At the r2SCAN+rVV10 level, Im-3m Na(100) on I4/mmm ZrH2(101) shows a work of separation of 0.735 J/m², a shortest distance across of 2.26 Å and a contact potential of -1.12 eV. At the r2SCAN+rVV10 level, Te (10-10)/Ge2Sb2Te5 (0001) shows a work of separation of 0.244 J/m², a shortest distance across of 3.42 Å and an interface dipole of -0.0234 eV. At the r2SCAN level, Y on BeTe(001) shows an interface energy of -1.54 J/m². According to r2SCAN+rVV10 with HSE06 band edges, CaO (100) on a SrH2 (100) substrate has a valence offset (film less substrate) of -0.325 eV and a conduction offset (film less substrate) of 0.776 eV. According to r2SCAN, Co8Mn (#139) has a bulk modulus of 195 GPa. At the r2SCAN+rVV10 level, P-3m1 NiTe2(0001) on P63/mmc Pt2B(0001) shows a work of separation of 2.10 J/m², a shortest distance across of 2.59 Å and a contact potential of -0.741 eV. At the r2SCAN+rVV10 with HSE06 band edges level, a MoTeSe/MoSSe van der Waals heterostructure (remark: this method failed a lab check: barrier for holes) shows a hole barrier from the lower sheet into the upper of 0.164 eV. At the r2SCAN+rVV10 level, Ni3Se2 (10-11)/Cu (110), fit 3 shows a work of separation of 1.92 J/m², a shortest distance across of 2.33 Å and a contact potential of 0.146 eV. At the r2SCAN level, InGaAs2 (001) with a La overlayer shows an interface energy of -3.96 J/m². At the r2SCAN+rVV10 level, F-43m BAs(110) on I4/mmm Ba2ZrS4(101), fit 3 shows a work of separation of 0.876 J/m², a shortest distance across of 1.92 Å and an interface dipole of 1.23 eV. At the r2SCAN+rVV10 level, I4/mcm Nb5Ge3(101) on Pna21 ZnGeN2(010) shows a shortest distance across of 2.05 Å and an interface dipole of -0.520 eV. According to r2SCAN+rVV10 with HSE06 band edges, Cu (111) on GeS (100) (remark: this method failed a lab check: a barrier's change between two metals on one substrate) has an electron barrier of 0.804 eV and a hole barrier of 0.885 eV.